First-principles data

With DFT-HSE06, we obtain for AgAuTe2 (space group P3m1) a heat of formation of 0.08 eV atom⁻¹. With DFT-HSE06, we obtain for Nb6CN5 (space group P-3m1) a theoretical VBM–CBM gap of 0.00 eV.